Simulation summary

gas-phase reaction As(NiPr2)3 → As(NiPr2)2 + NiPr2 | a collision-limit estimate on ωB97M-V//PBE0-D3(BJ) (remark: not checked against measurements) | log10 of an upper bound on the high-pressure rate constant in s⁻¹ at 200 °C -0.6 | log10 of an upper bound on the high-pressure rate constant in s⁻¹ at 300 °C 3.3 | log10 of an upper bound on the high-pressure rate constant in s⁻¹ at 400 °C 6.0
the gas-phase reaction [AlCl2(NH2)]2 → 2 AlCl2(NH2) | a collision-limit estimate on ωB97M-V//PBE0-D3(BJ) (remark: not checked against measurements) | log10 of an upper bound on the high-pressure rate constant in s⁻¹ at 200 °C -9.9 | log10 of an upper bound on the high-pressure rate constant in s⁻¹ at 300 °C -4.5 | log10 of an upper bound on the high-pressure rate constant in s⁻¹ at 400 °C -0.8
gas-phase reaction GaH2(nPr) → GaH2 + nPr | a collision-limit estimate on ωB97M(2)//PBE0-D3(BJ) (remark: not checked against measurements) | log10 of an upper bound on the high-pressure rate constant in s⁻¹ at 200 °C -15.1 | log10 of an upper bound on the high-pressure rate constant in s⁻¹ at 300 °C -9.2 | log10 of an upper bound on the high-pressure rate constant in s⁻¹ at 400 °C -5.1
gas-phase reaction TaF4(SMe) → TaF4 + SMe | a collision-limit estimate on ωB97M(2)//PBE0-D3(BJ) (remark: not checked against measurements) | log10 of an upper bound on the high-pressure rate constant in s⁻¹ at 200 °C -16.5 | log10 of an upper bound on the high-pressure rate constant in s⁻¹ at 300 °C -10.4 | log10 of an upper bound on the high-pressure rate constant in s⁻¹ at 400 °C -6.1
the gas-phase reaction [BH2Et]2 → 2 BH2Et | a collision-limit estimate on ωB97M-V//PBE0-D3(BJ) (remark: not checked against measurements) | log10 of an upper bound on the high-pressure rate constant in s⁻¹ at 200 °C 5.7 | log10 of an upper bound on the high-pressure rate constant in s⁻¹ at 300 °C 8.3 | log10 of an upper bound on the high-pressure rate constant in s⁻¹ at 400 °C 10.0
gas-phase reaction GeH2(NMe2)2 → GeH2(NMe2) + NMe2 | a collision-limit estimate on ωB97M(2)//PBE0-D3(BJ) (remark: not checked against measurements) | log10 of an upper bound on the high-pressure rate constant in s⁻¹ at 200 °C -13.2 | log10 of an upper bound on the high-pressure rate constant in s⁻¹ at 300 °C -7.3 | log10 of an upper bound on the high-pressure rate constant in s⁻¹ at 400 °C -3.3
gas-phase reaction Ti(NMe2)(OiPr)3 → Ti(NMe2)(OiPr)2 + OiPr | a collision-limit estimate on ωB97M-V//PBE0-D3(BJ) (remark: not checked against measurements; unsure, as CCSD(T) disagrees) | log10 of an upper bound on the high-pressure rate constant in s⁻¹ at 200 °C -23.6 | log10 of an upper bound on the high-pressure rate constant in s⁻¹ at 300 °C -15.8 | log10 of an upper bound on the high-pressure rate constant in s⁻¹ at 400 °C -10.4
gas-phase reaction Ni(CO)3(PF3) → Ni(CO)2(PF3) + CO | a collision-limit estimate on r²SCAN-D4//PBE0-D3(BJ) (remark: not checked against measurements) | log10 of an upper bound on the high-pressure rate constant in s⁻¹ at 200 °C 1.9 | log10 of an upper bound on the high-pressure rate constant in s⁻¹ at 300 °C 4.8 | log10 of an upper bound on the high-pressure rate constant in s⁻¹ at 400 °C 6.9
the gas-phase reaction GaMe2(SH) → GaMe2 + SH | a collision-limit estimate on PBE0-D3(BJ) (remark: not checked against measurements) | log10 of an upper bound on the high-pressure rate constant in s⁻¹ at 200 °C -23.3 | log10 of an upper bound on the high-pressure rate constant in s⁻¹ at 300 °C -16.2 | log10 of an upper bound on the high-pressure rate constant in s⁻¹ at 400 °C -11.3
gas-phase reaction HfCpEt3 → HfCpEt2 + Et | a collision-limit estimate on r²SCAN-D4//PBE0-D3(BJ) (remark: not checked against measurements) | log10 of an upper bound on the high-pressure rate constant in s⁻¹ at 200 °C -11.0 | log10 of an upper bound on the high-pressure rate constant in s⁻¹ at 300 °C -5.6 | log10 of an upper bound on the high-pressure rate constant in s⁻¹ at 400 °C -1.8
the gas-phase reaction GaMeF2 → GaF2 + Me | a collision-limit estimate on r²SCAN-D4//PBE0-D3(BJ) (remark: not checked against measurements) | log10 of an upper bound on the high-pressure rate constant in s⁻¹ at 200 °C -15.5 | log10 of an upper bound on the high-pressure rate constant in s⁻¹ at 300 °C -9.7 | log10 of an upper bound on the high-pressure rate constant in s⁻¹ at 400 °C -5.6
gas-phase reaction Ga(OEt) → Ga + OEt | a collision-limit estimate on CCSD(T)//PBE0-D3(BJ) (remark: not checked against measurements) | log10 of an upper bound on the high-pressure rate constant in s⁻¹ at 200 °C -27.6 | log10 of an upper bound on the high-pressure rate constant in s⁻¹ at 300 °C -19.8 | log10 of an upper bound on the high-pressure rate constant in s⁻¹ at 400 °C -14.3
the gas-phase reaction MgCl(NMe2) → MgCl + NMe2 | a collision-limit estimate on PBE0-D3(BJ) (remark: not checked against measurements) | log10 of an upper bound on the high-pressure rate constant in s⁻¹ at 200 °C -9.9 | log10 of an upper bound on the high-pressure rate constant in s⁻¹ at 300 °C -5.0 | log10 of an upper bound on the high-pressure rate constant in s⁻¹ at 400 °C -1.6
gas-phase reaction Mg(vinyl)Cl → MgCl + vinyl | a collision-limit estimate on ωB97M-V//PBE0-D3(BJ) (remark: not checked against measurements) | log10 of an upper bound on the high-pressure rate constant in s⁻¹ at 200 °C -15.9 | log10 of an upper bound on the high-pressure rate constant in s⁻¹ at 300 °C -10.0 | log10 of an upper bound on the high-pressure rate constant in s⁻¹ at 400 °C -5.9
the gas-phase reaction BMe2(NiPr2) → BMe2 + NiPr2 | a collision-limit estimate on ωB97M-V//PBE0-D3(BJ) (remark: not checked against measurements) | log10 of an upper bound on the high-pressure rate constant in s⁻¹ at 200 °C -34.4 | log10 of an upper bound on the high-pressure rate constant in s⁻¹ at 300 °C -24.7 | log10 of an upper bound on the high-pressure rate constant in s⁻¹ at 400 °C -18.0
gas-phase reaction GaCl2(NH2) → GaCl2 + NH2 | a collision-limit estimate on CCSD(T)//PBE0-D3(BJ) (remark: not checked against measurements) | log10 of an upper bound on the high-pressure rate constant in s⁻¹ at 200 °C -22.5 | log10 of an upper bound on the high-pressure rate constant in s⁻¹ at 300 °C -15.4 | log10 of an upper bound on the high-pressure rate constant in s⁻¹ at 400 °C -10.5